## hexagonal InN [P6₃mc], wurtzite-type, stretched along [2-1-10] with transverse and shear stresses relaxed to zero
r2SCAN meta-GGA results
separation of the indium–nitrogen neighbours most extended by the load at 12.5% applied tensile strain: 2.229 Å
separation of the indium–nitrogen neighbours most extended by the load at 15% applied tensile strain: 2.247 Å
separation of the indium–nitrogen neighbours most extended by the load at 17.5% applied tensile strain: 2.264 Å
separation of the indium–nitrogen neighbours most extended by the load at 18.7% applied tensile strain: 2.267 Å
separation of the indium–nitrogen neighbours most extended by the load at 20% applied tensile strain: 2.271 Å